Within LDA, tetragonal Sr2ZrSnO6 (space group I4/m) is found to have a calculated smallest direct gap of 4.038 eV.
Within revPBE, GaAlN2 (space group P4/mmm) (-1.6% biaxial strain in the (001) plane) is found to have a calculated smallest direct gap of 2.539 eV.
Within r2SCAN, orthorhombic Ga4P2AsSb (space group Amm2) (uniaxial strain ε = +3% along [100]) is found to have a calculated smallest direct gap of 0.517 eV.
Within vdW-DF-cx, monoclinic AgSbCl4 (space group C2/m) (biaxial ε∥ = +3%, (100) plane) is found to have a calculated smallest direct gap of 1.381 eV.
trigonal CdZnS2 (space group P3m1) (keeping the CdZnSe2 lattice) was studied in PBE0, where its calculated smallest direct gap equals 2.577 eV.
ilmenite magnesium metastannate (biaxial ε∥ = -1.5%, (0001) plane) was studied in PBE0@PBE, where its calculated smallest direct gap equals 5.480 eV.
As measured, Cu2O (Pn-3m) has a band gap of 2.1 eV (direct). Within PBE, Cu2O (space group Pn-3m) is found to have a calculated smallest direct gap of 0.444 eV.
Within PBE, orthorhombic GeSi3O8 (space group Immm) is found to have a calculated smallest direct gap of 3.519 eV.